DFT results

Within HISS, RuN₃O₃Br (P6₃mc) (in the FeN₃O₃Br lattice) is found to have a calculated electronic band gap of 2.46 eV.
anti-ReO3 Cu₃N ((110) in-plane biaxial strain of +1.6%, no out-of-plane cell relaxation) was studied in HSE06, where its calculated electronic band gap equals 0.99 eV. Experiment gives unstrained Cu3N (Pm-3m) a band gap of 1.75 eV.
Pt₃SSe₅ (P31m) (+0.5% [112̄0] uniaxial strain) was studied in LDA, where its calculated electronic band gap equals 0.00 eV.
Within PBEsol, In₂B₃P₂Sb₃ (R3m) is found to have a calculated electronic band gap of 0.00 eV.
Within HSE06, Ca₄Ni₄Cd (C2/m) (in the Ca₄Ni₄Ga lattice) is found to have a calculated electronic band gap of 0.00 eV.
Within HSE06, Tl₂ZnF₄ (I4/mmm) is found to have a calculated electronic band gap of 4.91 eV.
Within GFN1-xTB (tight binding), PtNb2S4Se2 (C2/m) (+1.2% biaxial strain in the (010) plane) is found to have a calculated electronic band gap of 0.00 eV.
SrPbW₂S₈ (I4̄) was studied in evGW0@r²SCAN, where its calculated electronic band gap equals 2.24 eV.
CsYMnCl₆ (P3̄1c) was studied in HSE06, where its calculated electronic band gap equals 5.53 eV.
SnSeTe (I212121) was studied in GW (G₀W₀@PBEsol), where its calculated electronic band gap equals 1.93 eV.
C₁₄H₁₀Cl₄FeO₂S₇ (P1̄) was studied in HISS, where its calculated electronic band gap equals 0.63 eV.
Within HSE06+D3, GeI₄ (C2/c) is found to have a calculated electronic band gap of 2.97 eV.
BaSr₂Ti₃O₉ (P4/mmm) (under biaxial strain of -0.5% in the (100) plane) was studied in PBEsol, where its calculated electronic band gap equals 1.81 eV.
Ba2Fe2OSe2Cl2 (I4/mmm) was studied in HSE06 (remark: doubtful), where its calculated electronic band gap equals 1.87 eV.
Within revTPSS, La₂PdCuSi₄ (Amm2) (in the La₂NiCuSi₄ lattice) is found to have a calculated electronic band gap of 0.00 eV.
Within LDA, SeO₂ (Aea2) is found to have a calculated electronic band gap of 1.23 eV.
AuRh₇ (Fm3̄m) was studied in OFR2, where its calculated electronic band gap equals 0.00 eV.
ordered GeS₀.₂₅Te₀.₇₅ (R3m) (under biaxial strain of -0.5% in the (0001) plane) was studied in TPSSh, where its calculated electronic band gap equals 0.67 eV.
Within HSE06, Y₄GaAlN₆ (C2/m) is found to have a calculated electronic band gap of 1.90 eV.
C₄F₄S₃ (P1̄) was studied in HSE06+D3(BJ), where its calculated electronic band gap equals 3.58 eV.
Sr6TaO8 (Fm-3m) (-3% biaxial strain in the (001) plane) was studied in r²SCAN, where its calculated electronic band gap equals 0.00 eV.
K₂BaMnV₂O₈ (P3̄m1) was studied in DD-RSH-CAM, where its calculated electronic band gap equals 6.77 eV.
PuAl₃ (Pm3̄m) was studied in HSE03, where its calculated electronic band gap equals 0.00 eV.
HfPd₂In (P4/mmm) (under biaxial strain of +1.6% in the (001) plane) was studied in LDA, where its calculated electronic band gap equals 0.00 eV. In experiments on unstrained HfPd2In (Heusler, Fm-3m), the band gap is 0 eV (a metal, no gap).